r2SCAN run on Y3AlO6 (yttrium aluminum oxide) (space group Cmc2_1, no. 36) finished: largest longitudinal piezoelectric stress constant = 0.27 C/m2, highest longitudinal piezoelectric charge constant d = 2.4 pC/N, maximum piezoelectric strain constant in shear = 5.6 pC/N, magnitude of dh = 0.9 pC/N, maximum longitudinal piezoelectric voltage coefficient = 19.5 mV m/N, largest electromechanical coupling k_t² = 0.2 %
r2SCAN run on Ba2Mg17 intermetallic (space group R-3m, no. 166) finished: superconducting energy gap = 0.017 meV, London length λL = 69 nm, coherence length ξ = 3900 nm, phonon-enhanced Sommerfeld coefficient = 36 mJ/(K² mol of formula units), total density of states at EF (spin up + spin down) = 0.59 per eV per atom, ħΩ_p = 3.3 eV
HSE06 + SOC run on ScIr3Si7 (space group R-3c), holes finished: peak thermoelectric power factor per relaxation time at 300 K = 1.4 ×10¹⁰ W/(m K² s), peak thermoelectric power factor per relaxation time at 600 K = 5.5 ×10¹⁰ W/(m K² s), peak thermoelectric power factor per relaxation time at 900 K = 12 ×10¹⁰ W/(m K² s)
r2SCAN run on CuInSiS4 (space group I-4, no. 82), T/K = 300 finished: lattice thermal conductivity along the a axis within a single 100 nm grain = 2.9 W/mK, lattice contribution to the thermal conductivity along b within one grain of size 100 nm = 2.9 W/mK, phonon thermal conductivity in the c direction inside one 100 nm grain = 4.0 W/mK
r2SCAN run on calcium indate (space group Fd-3m, no. 227), T/K = 600 finished: median mean free path Λ of thermal energy carriers = 59 nm, thermal-conductivity-weighted median phonon group velocity = 3.0 km/s, median phonon lifetime (heat-carrying modes) = 16 ps
HSE06 + SOC run on MgTiIrGa intermetallic (space group F-43m, no. 216), p-type transport finished: thermopower at 300 K for a doping level of 1e+18 cm⁻³ = 582 μV/K, thermopower at 300 K for a doping level of 1e+19 cm⁻³ = 385 μV/K, thermopower at 300 K for a doping level of 1e+20 cm⁻³ = 198 μV/K, thermopower at 300 K for a doping level of 1e+21 cm⁻³ = 85 μV/K
r2SCAN run on Ba2Y3Si2O8F5 (space group Pba2, no. 32) finished: powder d_eff = 0.47 pm/V, maximum SHG coefficient d for parallel pump and harmonic polarizations = 0.88 pm/V, nonlinear optical Miller delta δM = 0.070 pm/V
r2SCAN run on AgV2O6 (silver vanadium oxide) (space group C2/c, no. 15) (remark: has imaginary modes) finished: softest phonon mode frequency (negative if unstable) = -129 cm⁻¹, phonon cutoff frequency = 989 cm⁻¹, frequency of the uppermost LO branch as q → 0 = 986 cm⁻¹
r2SCAN run on holmium phosphate (space group I4_1/amd, no. 141) finished: clamped-ion dielectric permittivity ε(∞) = 3.12, ionic contribution to the dielectric constant = 5.32, refractive index (RI) = 1.77, double refraction = 0.097, below-gap reflectance = 0.077, electronic contribution to the polarizability = 6.98 Å³ per formula unit
HSE06 + SOC run on Zn2Ga2O5 (space group R3m), holes finished: thermopower at 900 K for a doping level of 1e+18 cm⁻³ = 817 μV/K, thermopower at 900 K for a doping level of 1e+19 cm⁻³ = 619 μV/K, thermopower at 900 K for a doping level of 1e+20 cm⁻³ = 421 μV/K, thermopower at 900 K for a doping level of 1e+21 cm⁻³ = 223 μV/K
r2SCAN run on BiGeSbO6 (space group P312), at 300 K finished: cubic force at classical thermal amplitudes (% of harmonic) = 14, percentage contribution of four-phonon processes to the scattering of heat-carrying phonons = 9, wave-like tunneling share of κL in percent = 4
r2SCAN run on manganese thiochromite (space group C2/m, no. 12) finished: minimum chromium–sulfur bond distance d_min = 2.38 Å, minimum manganese–sulfur bond distance d_min = 2.51 Å